DFT results

According to HSE06 on r²SCAN geometries, a Zn atom (bonded to 3 O at 1.84 to 2.00 Å) in underdense amorphous InGaZnO4 of density 4.75 g/cm³ (undefected host, quenched structure no. 8) (remark: such values missed their lab check; a learned potential made the glass) has an electric quadrupole interaction constant C_Q(⁶⁷Zn) of 51.2 MHz. At the harmonic transition-state theory on RPBE//rev-vdW-DF2 level, CCC(C)O* dissociation into CCO* and C2* on Mo(321) shows a log10(k_f/s⁻¹) at 200 °C of 11.1, a log10(k_f/s⁻¹) at 300 °C of 11.4, a log10(k_f/s⁻¹) at 400 °C of 11.7 and a log10(k_rev/s⁻¹) at 300 °C, per site at unit coverages of 5.6. At the r²SCAN with HSE06 band edges level, interstitial Mo (Mo_i) in tetragonal hafnium silicate (I41/amd, No. 141) (remark: a lower state may be missing) shows a most positive thermodynamically stable charge state of 6 e and a lowest charge state that is stable of -4 e. According to DD-r²SCAN, S replacing O (S_O) in α-alumina (R-3c, No. 167) (total magnetic moment 1 μB for q = +3 and 0 μB for q = +2, metastable configuration at q = +2) (remark: it has rearranged away from the named sites; one charge is never the lowest (negative U); such values missed their lab check) has a structural relaxation energy of the q = +3 state from the atomic positions of the q = +2 state of 2.03 eV and a structural relaxation energy of the q = +2 state from the atomic positions of the q = +3 state of 2.91 eV.